First-principles data

crystal & symmetry & system & theory & remark & result \\
\hline
wurtzite gallium mononitride & P6$_3$mc & defect pair of substitutional calcium on the gallium site and a native gallium interstitial, charge +2, atom: Ga with 4 N at 1.85 to 2.10 Å, 1 Ca at 2.51 Å and 3 Ga at 2.57 to 2.67 Å, part of the defect & r²SCAN ΔSCF & such values missed their lab check, which had only other elements & Ga 2p binding energy shift with respect to the pristine bulk 1.71 eV; initial-state contribution to the Ga 2p core-level shift relative to the perfect crystal 1.88 eV; core-hole screening component of the gallium 2p XPS chemical shift vs. the defect-free crystal -0.17 eV \\
a-GaZnO (Ga:Zn = 5:1) & - & Ga atom (with a share of the trapped electrons; neighbours O at 1.86, 1.87 and 1.91 Å; nearest metal Ga at 2.40 Å; 2.39 Å from the defect) at interstitial H (charge -1; as a hydroxyl; nearest metals Ga at 2.3 Å, Ga at 2.4 Å, Ga at 2.4 Å, Zn at 2.7 Å and Ga at 3.1 Å) & HSE06 ΔSCF on r²SCAN geometries & not checked against measurements; a learned potential made the glass; metals trap two of the electrons; includes a lasting rearrangement of the glass; without the cell's charged background, about 0.2 eV higher per unit of positive charge & Ga 2p BE shift vs. mean Ga BE of the defect-free film -0.92 eV \\